Calculated properties

- gallium zinc oxide (amorphous, 1 Ga per 5 Zn), H atom (neighbours Zn at 1.59 Å (which has 3 O), Zn at 1.72 Å (3 O); nearest O at 2.45 and 2.66 Å) at interstitial H (charge 0; as H on metal; nearest metals Zn at 1.6 Å, Zn at 1.7 Å, Zn at 2.6 Å, Zn at 2.7 Å and Ga at 3.3 Å): LAK on r2SCAN geometries (remark: a learned potential made the glass; the structure isn't a minimum in HSE06; this form is never the stable one in HSE06) integrated s spin density within the atom's PAW sphere 0.080 electrons